Simulation summary

[rev-vdW-DF2] surface-bound Al(N(CH3)2)Cl2 on CoAl (110), Al/Co-terminated (remark: some starts fell apart, so it may be short-lived): nearest surface Co distance from adsorbate Al = 2.37 Å, minimum Al-Al bond length between adsorbate and surface = 2.74 Å, nearest surface Al distance from adsorbate N = 2.06 Å, nearest surface Co distance from adsorbate Cl = 2.39 Å, d(Al–N) in the adsorbate = 1.95 Å, d(C–N) in the adsorbate = 1.48 Å